Calculated properties

## GaVO<sub>4</sub> in #82
DFT (r2SCAN) results
volume per atom: 19.4 Å³ per atom

## Rb<sub>2</sub>ErCl<sub>5</sub>(100) surface in #62
r2SCAN+rVV10 results
surface energy γ: 0.24 J m-2

## hexagonal FeGe
DFT (r2SCAN) results
remark: the magnetic order is undecided
highest magnetic moment on any atom: 2.34 μ_B
J<sub>s</sub>: 0.00 T
absolute value of the spin polarization at E<sub>F</sub>: 0.00 %
ferromagnetic stabilization energy relative to the lowest competing magnetic order: -1 meV per magnetic atom
lab value: ordered moment 1.7 μB (hexagonal, for Fe, neutron diffraction); FeGe (B20, P213): saturation moment per atom 0.5 μB (bulk, field-saturated helimagnet)

## ScRh<sub>7</sub> in #225
DFT (r2SCAN) results
lowest antisite pair formation energy: 1.65 eV

## CdAlAsSe in R3m, neutral Se vacancy, Se-rich
DFT-LDA results
E<sub>f</sub>: 2.38 eV

## CdMoTeO<sub>6</sub> in #113
a fit to the RPA's screening (on r2SCAN's bands) results
inverse screening length: 1.36 Å⁻¹

## SrPd<sub>4</sub>Bi<sub>12</sub> in #204, V<sub>Sr</sub><sup>×</sup>
r2SCAN+rVV10 results
M<sub>tot</sub>(with vacancy) − M<sub>tot</sub>(pristine): 0.00 μ_B

## wurtzstannite Cu<sub>2</sub>ZnSiSe<sub>4</sub>
hybrid DFT (HSE06) results
lowest antisite pair formation energy: 0.19 eV

## Ti<sub>3</sub>W<sub>13</sub>(031) surface in #38
DFT (r2SCAN) results
surface energy γ: 3.53 J m-2

## ScPd5Te in P4/mmm, (112) surface, slab: large
DFT (r2SCAN) results
O adsorption energy (r2SCAN): -0.05 eV
r²SCAN adsorption energy of CO: -2.06 eV
difference in adsorption energy (O minus CO) at the r2SCAN level: 2.014 eV

## FeIr3Al4 in P4/mmm
DFT (r2SCAN) results
incompressibility: 240 GPa

## NiAl2S4 in P-3m1
r2SCAN+rVV10 results
highest magnetic moment on any atom: 1.43 μ_B
J<sub>s</sub>: 0.00 T
ferromagnetic stabilization energy relative to the lowest competing magnetic order: -3 meV per magnetic atom

## PdV2O6 in P-1, neutral O vacancy, O-rich
DFT (r2SCAN) results
E<sub>f</sub>: 2.65 eV

## Sc<sub>2</sub>CuSi<sub>2</sub> in #127
DFT (r2SCAN) results
net spin moment: 0.00 Bohr magnetons per atom

## CsNaS<sub>3</sub> in #36
r2SCAN+rVV10 results
density ρ: 3.05 g/cm^3
E<sub>hull</sub> (compound itself excluded from the hull): 29 meV/atom
crystal binding energy relative to isolated atoms: 3.12 eV atom⁻¹

## Sc<sub>4</sub>AlN<sub>3</sub> in #194
r2SCAN, quasi-harmonic to first order results
direction-averaged linear expansion coefficient α<sub>L</sub>(300 K) computed with the r2SCAN functional: 8.4 10⁻⁶/K
average linear thermal expansion coefficient from 300 to 1000 K calculated with r2SCAN: 9.7 10⁻⁶/K
mode-averaged Grüneisen parameter at room temperature calculated with the r²SCAN functional: 1.50
thermal pressure coefficient αK_T at room temperature calculated with r²SCAN: 3.60 MPa/K